Computed values

HgSe2Te2Zn3 (Pm); HSE06; computed smallest direct gap 1.120 eV
FeHfLiO4 (I-4m2); PBE; largest spin moment on one atom 3.763 μB
CaIn2 (P6_3/mmc); PET-OMat-S (machine-learned potential); volume 27.8 Å³/atom
AsCd2Cl (P3m1); PBEsol+D3(BJ) (remark: doubtful: it relaxed to a cell whose proportions differ from the given one's by over 8%); shear modulus (Hill average) 2.96 GPa; Young's modulus (Hill average) 8.56 GPa; elastic constant C11 60.39 GPa; elastic constant C12 57.43 GPa; elastic constant C13 23.55 GPa; elastic constant C33 17.19 GPa